r2SCAN run on H diffusion along the Σ5 (210)[001] symmetric tilt grain boundary in bcc Mo (remark: this method missed its lab check) finished: energy penalty for substitutional occupancy by H relative to its most stable state there = 0.65 eV, energy of interstitial H above the most favourable H configuration there = 0.00 eV
r2SCAN+rVV10 run on layered hexagonal Al0.67Sc0.33N co-doped with 8.33 cat% Zn and 8.33 cat% Si, held flat, stress-free, one quasi-random Al24Sc16Si4Zn4N48 cell finished: average Bader charge of Al = 2.51 e, average Bader charge of Sc = 1.88 e, average Bader charge of Si = 3.10 e, average Bader charge of Zn = 1.12 e, average Bader charge of N = -2.23 e
PBE0-D3(BJ) on r2SCAN+rVV10 geometries run on porous carbon-doped oxide (SiCOH) with a methyl-to-silicon ratio of 2:3 (Si27C18O45H54 supercell), reaction Si-O + H2S → Si-SH + H-O of one molecule with one Si-O bond, at one 1.63 Å bond picked for a low transition state, with the attacked Si bonded to 3 O and 1 C, and the leaving O to 2 Si at an angle of 144° to the bond (remark: the same calculation in r2SCAN+rVV10 missed its lab check on reaction energies; the glass is a bond-switching model) finished: net reaction energy E_rxn (reference: molecule in vacuum and empty glass matrix, negative values favorable) = 0.26 eV
HISS run on 4H-silicon carbide, Cl–H defect pair (Cl_C–H_i), on the hexagonal site of C, net spin 0 μB at charge 0 and 1 μB at charge -1 (remark: a lower electronic state was found; depends on the cell's size; such values missed their lab check) finished: ΔE_rel at q = 0, initial geometry q = -1 = 0.76 eV, Huang–Rhys S of the final charge state 0 after a vertical transition at the geometry of charge state -1 = 13, ħω_eff, charge state q = 0, along the 0/-1 configuration coordinate = 54 meV, ΔE_rel at q = -1, initial geometry q = 0 = 0.60 eV, Huang–Rhys S of the final charge state -1 after a vertical transition at the geometry of charge state 0 = 11, ħω_eff, charge state q = -1, along the 0/-1 configuration coordinate = 49 meV
HSE06 run on beta-silicon nitride, Al–Si defect pair (Al_Si–Si_N), on the N site with 3 Si neighbours at a mean 1.73 Å, net spin 0 μB at charge +2 and 1 μB at charge +1 (remark: it has rearranged away from the named sites; one charge is never the lowest (negative U); such values missed their lab check) finished: emission bandwidth at 0 K for electron capture by a center of charge +2 = 0.52 eV
harmonic transition-state theory on optB88-vdW//rev-vdW-DF2 run on reaction Ni(CH2CHCH2)(Cp)* → Ni(Cp)* + CH2CHCH2* on Ni-terminated δ-Ni2Si(100) (axes b < a < c) precovered with 13.4 Si per nm², 1.05 nm² cell (remark: the same calculation in rev-vdW-DF2 missed its lab check on clean surfaces' barriers; the surface itself rearranges; may be too fast, as any rise to the separated fragments isn't counted) finished: log10 of the rate constant of the forward reaction in s⁻¹ at 200 °C = 12.3, log10 of the rate constant of the forward reaction in s⁻¹ at 300 °C = 12.5, log10 of the rate constant of the forward reaction in s⁻¹ at 400 °C = 12.7, log10 of the fraction of gas-phase collisions with the surface that lead to reaction at 300 °C = 0.0
r2SCAN + T-matrix run on rock-salt magnesium oxide, B incorporated on the Mg sublattice, charge -1, B relaxed off the site (remark: not checked against measurements; the defect's scattering is probably a little low; a charged defect's resonance can depend on the cell's size) finished: lowest phonon scattering resonance frequency (sharp or broad) from phase-shift analysis = 4.8 THz
detailed balance with unit sticking on RPBE//rev-vdW-DF2 run on HF adsorbed on the Al-terminated Ni2Al3(10-11) surface (remark: the same calculation in rev-vdW-DF2 missed its lab check on binding energies) finished: log10 of the desorption rate constant in s⁻¹ at 200 °C = 13.1, log10 of the desorption rate constant in s⁻¹ at 300 °C = 13.3, log10 of the desorption rate constant in s⁻¹ at 400 °C = 13.4